Q: What does RPBE give for the (0001) surface of Ba8Nb7O24 (P3m1)?
A: The ΔE_ads of undissociated H2 at the RPBE level is -0.08 eV.

Q: What does RPBE give for an AlB2-type niobium diboride(10-11) slab (P6/mmm)?
A: The ΔE_ads of undissociated H2 at the RPBE level is -0.14 eV.

Q: What does RPBE give for the (20-21) face of yttrium rhodium arsenide (YRh6As4) (P-6m2)?
A: The ΔE_ads of undissociated H2 at the RPBE level is -0.68 eV.

Task: estimate the RPBE result for the (012) surface of FeCo3B4 (Pm).
Answer: ΔE_ads of undissociated H2 at the RPBE level -0.18 eV

Task: estimate the RPBE result for the (112) surface of Ti2Si3 (Pmmn).
Answer: ΔE_ads of undissociated H2 at the RPBE level -0.21 eV